Computed values

| formula | symmetry | case | measured | theory | result |
|---|---|---|---|---|---|
| SrAg2V4O12 | No. 125 | - | - | r²SCAN | density ρ 4.20 g/cm3; E_compound − E_competing phases -18 meV atom⁻¹; crystal binding energy relative to isolated atoms 5.51 eV per atom |
| cubic SrSnO3 | - | - | SrSnO3 (orthorhombic, Pnma): density = 6.56 g/cm³ (powder, X-ray density) | r²SCAN | density ρ 6.30 g/cm3; E_compound − E_competing phases 36 meV atom⁻¹; crystal binding energy relative to isolated atoms 5.13 eV per atom |
| SrIn2S4 | No. 70 | Cd_{In} | - | the study of a defect (r2SCAN+rVV10, against HSE06's band edges, with one trapped carrier's self-interaction removed) | formation energy of the defect with the Fermi level at mid-gap, under growth conditions that favour it 0.47 eV |
| rhombohedral BiAlO3 | No. 161 | - | - | HSE | calculated band gap 4.2 eV |